First-principles data

| Formula | Symmetry | System | Theory | Remark | Result |
|---|---|---|---|---|---|
| YSc2Al3N6 | P-3m1 | - | DFT-r2SCAN | - | mean electron mass 0.37 electron masses |
| WC-type RuB | - | - | RPA@r2SCAN | - | energy of formation -0.30 eV per atom |
| Ru4Al3Sn | Pmmm | - | DFT-PBEsol | - | resistivity at 300 K 10.6 μΩ cm |
| PtAu3 | P4/mmm | - | PET-OMat-S (machine-learned potential) | - | energy of formation 0.01 eV per atom |
| Hf2GeN | P63/mmc | - | TM | - | energy of formation -1.25 eV per atom |
| Cd4Zn2Se5Te | P3m1 | pressurized to 1.5 GPa | Stillinger-Weber (force field) | - | volume 26.2 Å³ per atom |
| ThSF2 | Pmmn | - | DFT-r2SCAN | - | volume 16.3 Å³ per atom |
| BaSr2Zr3O9 | P4/mmm | - | DFT-PBEsol | - | mean electron mass 0.49 electron masses |
| ScInN2 | P3m1 | uniaxial strain ∥ [1-100]: -4.5%, transverse dimensions constant | MS-B86bl | - | energy relative to the unstrained cell 21.92 meV/atom; uniaxial stress, positive in tension -9.914 GPa |
| TiV | Imma | - | DFT-HSE06 | - | theoretical band gap 0.00 eV |
| HfTiAl2 | P4/mmm | - | SevenNet-0 (machine-learned potential) | without LO-TO splitting | top optical phonon 263 cm⁻¹ |
| LaBi2O4Br | P4/mmm | -0.8% uniaxial strain along [100] | r2SCAN+D3(BJ)-ATM | - | volume 18.3 Å³ per atom |